Simulation summary

cobalt metal (space group Fm-3m), (111) surface plane, slab thickness = 10.2 Å / EAM (force field) / E_surf 2.33 J/m²; vs measured: Co (Fm-3m): mean surface energy = 2.282 J/m² (high temperature, near melting point)